According to HSE06 on r²SCAN+rVV10 geometries, an AbA–CbC bilayer heterostructure with MoSe₂ beneath H-WSTe (atomic planes S, W, Te from the top down) (anion positions in capital letters, lowest plane first, strained to remove the lattice mismatch) (remark: not checked against measurements) has a computed band gap of 0.85 eV.
According to DFT-PBEsol, the P21/c monoclinic phase of Hf₀.₅Zr₀.₅O₂ with Sm dopants at 6.25% of cation sites and charge-neutralizing O vacancies at 1.56% of sites (cell and ions relaxed to zero stress, single Hf₁₅Zr₁₅Sm₂O₆₃ SQS cell) (remark: not checked against measurements; 4f levels left out) has a computed band gap (counting any defect levels) of 3.75 eV.
At the HSE06 on r²SCAN+rVV10 geometries level, the 180° domain wall on (100) in polar orthorhombic (Pca21) HfO2 (with the tetragonal pattern kept and the polar layers shifted by half a cell, strained across the polar axis by -1.5% along a and 0% along b) (remark: not checked against measurements) shows a computed band gap (of a single domain, on the supercell's k-mesh) of 6.11 eV, a computed band gap (with the walls, on the supercell's k-mesh) of 6.02 eV, a VBM energy measured from the VBM of a single domain of 0.06 eV and a CBM shift with respect to the single domain of -0.03 eV.
According to DFT (LDA), AlN:Ga (50 cat%), layered hexagonal structure with the layers fixed flat (cell and ions relaxed to zero stress, single Al₂₄Ga₂₄N₄₈ SQS cell) (remark: the same calculation in HSE06 missed its lab check) has a computed band gap (counting any defect levels) of 2.50 eV.
According to r²SCAN+rVV10, Pca2₁ Hf₀.₅Zr₀.₅O₂ with 6.25% Ga on cation sites, compensated by vacancies on 1.56% of O sites (Hf₁₅Zr₁₅Ga₂O₆₃ SQS supercell, one configuration, matched to the polar phase's (111) plane at -1% biaxial strain, own lowest-energy orientation) (remark: not checked against measurements) has a computed band gap (counting any defect levels) of 4.09 eV.
At the HSE06 on r²SCAN+rVV10 geometries level, antipolar orthorhombic (Pbca) HfO2 with Ce on 6.25% of the cation sites (clamped to the polar phase's (111) plane at +3% biaxial strain, in its own lowest orientation, one quasi-random Hf30Ce2O64 cell) (remark: not checked against measurements) shows a computed band gap (counting any defect levels) of 3.83 eV.
According to HSE06 on r²SCAN+rVV10 geometries, perovskite BaTiO3 with 4 Sn for Ti in 8 formula units (one quasi-random cell, stress-free, space group Cc) (remark: not checked against measurements) has a computed band gap of 4.34 eV.
According to HSE06 on r²SCAN+rVV10 geometries, a (001) superlattice of rock-salt SrO and BaO (1 and 1 cation planes in turn, stress-free, space group P4/mmm) (remark: not checked against measurements; its symmetry isn't settled) has a computed band gap of 3.58 eV.
According to HSE06 on r²SCAN+rVV10 geometries, the antipolar Pbca phase of Hf₀.₅Zr₀.₅O₂ with Gd substituted on 6.25% of the cation sites and 1.56% of the O sites vacant for charge compensation (Hf₁₅Zr₁₅Gd₂O₆₃ SQS supercell, one configuration, matched to the polar phase's (111) plane at +2% biaxial strain, own lowest-energy orientation) (remark: not checked against measurements; 4f levels left out) has a computed band gap (counting any defect levels) of 5.17 eV.
At the HSE06 on r²SCAN+rVV10 geometries level, polar orthorhombic (Pca21) Hf0.5Zr0.5O2 with Ce on 6.25% of the cation sites ((111) film at +2% biaxial strain, one quasi-random Hf15Zr15Ce2O64 cell, uniform polarization reversal through the tetragonal structure) (remark: the tetragonal structure is distorted) shows a computed band gap (at the transition state) of 4.01 eV.
According to HSE06 on r²SCAN+rVV10 geometries, Pca2₁ HfO₂ with 3.12% Ca on cation sites, compensated by vacancies on 1.56% of O sites ((001) epitaxial film, biaxial strain of -3%, alloy modelled by one Hf₃₁CaO₆₃ SQS, spatially uniform switching by oxygen transit through the metal planes, via Pbcm) has a computed band gap (at the transition state) of 4.80 eV.
According to DFT (LDA), layer-ordered In-substituted AlN (layered hexagonal, no buckling allowed, 8.33 cation% In in total, all in alternate basal planes) (variable-cell relaxation to zero stress, Al₄₄In₄N₄₈ supercell) (remark: the same calculation in HSE06 missed its lab check) has a computed band gap (counting any defect levels) of 2.91 eV.